Simulation summary

## AcSrAsTe [P4/nmm]
r2SCAN+rVV10 results
ρ_calc: 6.17 g/cm³
formation energy with respect to competing phases: 32 meV per atom
cohesive energy Ec: 4.71 eV per atom

## Mo₂VN₃ [P6₃/mmc]
DFT (r2SCAN) results
net magnetic moment μ: 0.00 Bohr magnetons per atom

## CuScTe2 [P3m1]
hybrid DFT (HSE06) results
calculated band gap: 0.88 eV

## TaMoN2 [P-6m2]
DFT (r2SCAN) results
ΔEf: -0.82 eV per atom